Q: What does TASK on r2SCAN geometries give for Cd-doped 4H-SiC (P6₃mc, 3.0×10²¹ cm⁻³, 6.25% of Si sites substituted) (periodic array of neutral dopants, site beside 4 C (hexagonal), at the undoped r2SCAN lattice, site symmetry 3m, no spin-orbit coupling) (remark: not checked against measurements; another form is close in energy, and other methods may prefer it; the conduction band edge is ill-defined)?
A: The shift on doping of the fourth-lowest level into which the conduction band edge splits (minority spin) is 0.872 eV and the spectral weight of the fourth-lowest level into which the conduction band edge splits (minority spin) is 8 %.